Simulation summary

Crystal	Space group	Case	Method	Remark	Result
Ag4Au3Ga2	C2/m	-	DFT-r2SCAN	-	occupation n_4d per Ag atom 9.8; Ag 4d-band center vs. EF (occupied states) -5.01 eV; occupation n_5d per Au atom 9.7; Au 5d-band center vs. EF (occupied states) -4.77 eV; occupation n_4s per Ga atom 1.5; Ga 4s-band center vs. EF (occupied states) -6.45 eV
Ba3Pr2UAs6	C2/m	-	r2SCAN+rVV10 shifted to the HSE06 gap	4f levels left out	theoretical absorption onset energy minus bandgap 0.12 eV; direct-transition absorption onset at α = 10 × 10⁴ cm⁻¹ 1.39 eV; optical absorption coefficient for vertical transitions at a wavelength of 589 nm 45 per μm; η_max of an ideal 0.5 μm thick solar cell (direct transitions only) 27.4 %
Mg6GaO8	Fm-3m	-	DFT-r2SCAN	-	free-carrier plasma frequency 1.05 eV; rms Fermi velocity ⟨v_F²⟩^(1/2) 1.18 ×10⁵ m/s; ρλ 62.5 ×10⁻¹⁶ Ω m²; spin polarization of the current -100 %
RbKCoO3	P2_1/m	-	r2SCAN+U	-	principal EFG component Vzz at the Rb site -3.00 ×10²¹ V/m²; quadrupole asymmetry parameter for rubidium 0.44; absolute value of the nuclear quadrupole coupling constant of rubidium 9.67 MHz; position of the highest-frequency peak in the rubidium NQR spectrum 4.99 MHz; principal EFG component Vzz at the K site -2.56 ×10²¹ V/m²; quadrupole asymmetry parameter for potassium 0.14
Y4SnBi3	Pm-3m	-	r2SCAN+rVV10	-	cell volume per atom 30.8 Å³ per atom
Ce4MgTi3O12	P-1	-	r2SCAN+U	-	hole effective mass at 12° from [11−1] 5.1 mₑ; hole effective mass at 21° from [011] 6.2 mₑ; hole effective mass at 23 degrees from the crystallographic a direction 21 mₑ
Rb2Pu2O5	P4/mmm	-	r2SCAN+U	-	Pu-projected spin moment magnitude from a calculation with spin-orbit coupling 3.29 μB
Cr2ZrSbO8	Cmmm	121Sb Mössbauer spectrum	DFT-r2SCAN	-	antimony isomer shift referenced to InSb 8.30 mm/s; quadrupole coupling eQV_zz at the Sb site 0.47 mm/s; principal EFG component Vzz at the Sb site 1.06 ×10²¹ V/m²; quadrupole asymmetry parameter for antimony 0.97
Sr3As2	I-42d	-	r2SCAN+rVV10	-	cell volume per atom 32.0 Å³ per atom
BiMgVO5	P21/c	-	DFT-r2SCAN	-	average Bader charge of Bi 1.98 e; average Bader charge of Mg 1.77 e; average Bader charge of V 2.26 e; average Bader charge of O -1.20 e
TaSeS	P3m1	-	r2SCAN+rVV10	-	principal EFG component Vzz at the Ta site -16.1 ×10²¹ V/m²; quadrupole asymmetry parameter for tantalum 0.00; absolute value of the nuclear quadrupole coupling constant of tantalum 1234 MHz; position of the highest-frequency peak in the tantalum NQR spectrum 264 MHz; principal EFG component Vzz at the Se site -2.79 ×10²¹ V/m²; quadrupole asymmetry parameter for selenium 0.00
Ba2LaAg6	P6/mmm	-	DFT-r2SCAN	-	occupation n_5p per Ba atom 6.0; Ba 5p-band center vs. EF (occupied states) -14.06 eV; occupation n_5d per La atom 2.2; La 5d-band center vs. EF (occupied states) -1.99 eV; occupation n_4f per La atom 0.1; La 4f-band center vs. EF (occupied states) -1.76 eV
Ag2BeSnSe4	I-4	-	r2SCAN+rVV10 shifted to the HSE06 gap	-	zero-frequency electronic refractive index 2.79; electronic dielectric constant 7.76; optical constant n at 589 nm 3.25; Δn (long-wavelength limit) 0.017; Δn(589 nm) 0.055; direct-transition absorption onset at α = 1 × 10⁴ cm⁻¹ 1.56 eV
Zr2Be17	R-3m	-	DFT-r2SCAN	-	elastic stiffness constant C11 329 GPa; elastic stiffness constant C12 42.3 GPa; elastic stiffness constant C13 19.8 GPa; elastic stiffness constant C33 352 GPa; elastic stiffness constant C44 153 GPa; elastic stiffness constant C14 -5.0 GPa
Sr2CaPd2Pt7	R-3m	-	DFT-r2SCAN	-	ε″ (interband, 3 eV) 9.1; ε″ (interband, 5 eV) 4.7
ZrTiW4	F-43m	-	DFT-r2SCAN	-	elastic stiffness constant C11 328 GPa; elastic stiffness constant C12 172 GPa; elastic stiffness constant C44 106 GPa
MgIrPdIn	F-43m	-	DFT-r2SCAN	-	Re εr at 633 nm wavelength -6.0; imaginary relative permittivity (2nk) at 633 nm 14
Sr3PdIn3Ge2	P-62m	-	DFT-r2SCAN	-	principal EFG component Vzz at the Sr site -1.39 ×10²¹ V/m²; quadrupole asymmetry parameter for strontium 0.81; absolute value of the nuclear quadrupole coupling constant of strontium 10.2 MHz; position of the highest-frequency peak in the strontium NQR spectrum 1.61 MHz; principal EFG component Vzz at the In site -9.83 ×10²¹ V/m²; quadrupole asymmetry parameter for indium 0.17
Sr2IrCuGa4	Amm2	-	DFT-r2SCAN	-	occupation n_5d per Ir atom 8.2; Ir 5d-band center vs. EF (occupied states) -2.64 eV; occupation n_3d per Cu atom 9.7; Cu 3d-band center vs. EF (occupied states) -3.53 eV; occupation n_4s per Ga atom 1.3; Ga 4s-band center vs. EF (occupied states) -6.34 eV
Ti4GeSiC2	P-6m2	-	DFT-r2SCAN	-	elastic stiffness constant C11 312 GPa; elastic stiffness constant C12 79.7 GPa; elastic stiffness constant C13 106 GPa; elastic stiffness constant C33 328 GPa; elastic stiffness constant C44 137 GPa
MnAlF5	C2/c	-	r2SCAN+U	-	hole effective mass at 5 degrees from the crystallographic a direction 10 mₑ; hole effective mass along [010] 19 mₑ
Ba2NdSbO6	Fm-3m	-	DFT-r2SCAN	-	splitting of the top two valence bands 0.00 eV
BaCaLaSbO6	P-1	-	DFT-r2SCAN	-	theoretical direct gap Eg^dir 4.58 eV; theoretical electronic band gap Eg with SOC included 4.38 eV
Mg5Pd2ZnIn2	P4/mbm	-	DFT-r2SCAN	-	dNN(Mg–Pd) 2.65 angstrom; dNN(Pd–In) 2.84 angstrom; dNN(Mg–Zn) 2.95 angstrom